Calculated properties

Q: What does r2SCAN give for rhombohedral TiHf<sub>3</sub>N<sub>4</sub> (R-3m)?
A: The interband ε2 (0.5 eV) is 100, the interband ε2 (0.75 eV) is 26, the interband ε2 (1 eV) is 10, the interband ε2 (1.25 eV) is 5.5, the interband ε2 (1.5 eV) is 3.6 and the interband ε2 (2 eV) is 1.9.

Task: estimate the r2SCAN result for orthorhombic CdNaGe (Imm2).
Answer: interband ε2 (3 eV) 23 and interband ε2 (5 eV) 4.8

Task: estimate the r2SCAN result for orthorhombic Zn<sub>4</sub>Au<sub>3</sub>Pd (Pmma).
Answer: interband ε2 (0.5 eV) 78, interband ε2 (0.75 eV) 24, interband ε2 (1 eV) 9.5, interband ε2 (1.25 eV) 5.3, interband ε2 (1.5 eV) 3.9 and interband ε2 (2 eV) 2.6

Q: What does r2SCAN give for cubic AuAgCaSr (F-43m)?
A: The interband ε2 (3 eV) is 5.4 and the interband ε2 (5 eV) is 5.2.

Task: estimate the r2SCAN result for Ni5AlB2 (Immm).
Answer: interband ε2 (3 eV) 11 and interband ε2 (5 eV) 9.3

Q: What does r2SCAN give for La2Ir3ZnAl4 (P-4m2)?
A: The interband ε2 (3 eV) is 13 and the interband ε2 (5 eV) is 7.5.

Q: What does r2SCAN give for Sr2Ag6ZnGa (C2/m)?
A: The interband ε2 (0.5 eV) is 90, the interband ε2 (0.75 eV) is 61, the interband ε2 (1 eV) is 32, the interband ε2 (1.25 eV) is 23, the interband ε2 (1.5 eV) is 18 and the interband ε2 (2 eV) is 12.

Q: What does r2SCAN+rVV10 give for tetragonal Bi<sub>2</sub>AuLa (P4/nmm)?
A: The interband ε2 (0.5 eV) is 60, the interband ε2 (0.75 eV) is 30, the interband ε2 (1 eV) is 19, the interband ε2 (1.25 eV) is 20, the interband ε2 (1.5 eV) is 29 and the interband ε2 (2 eV) is 25.